formula; space group; case; method; remark; ionization energy [eV]
arsenopyrite (iron arsenic sulfide); -; (010) face, 14.0 Å film; r2SCAN; doubtful; 4.83
rhombohedral gallium carbide Ga4C3 (11-20) surface; R-3m, No. 166; 8.4 Å film; PBEsol; -; 4.57
AlGaAs2; P-4m2; (100) surface, 10.2 Å film; HSE06@PBE; -; 5.50
rhombohedral Al2PAs (11-20) surface; R3m, No. 160; 3.9 Å film; r2SCAN; -; 6.09
rhombohedral In2PAs (11-20) surface; R3m, No. 160; 10.6 Å film; r2SCAN; -; 5.24
mercury telluride (HgTe); -; (110) slab, about 12 Å thick, with S for the outermost Te; HSE06@PBE; -; 5.56
hexagonal boron nitride (BN); P-6m2, No. 187; free-standing 2D crystal, 3 layers; HSE06@PBE; -; 6.59
monoclinic hafnium titanate (HfTiO4); C2, No. 5; (100) face, 7.3 Å film; PBEsol; -; 7.72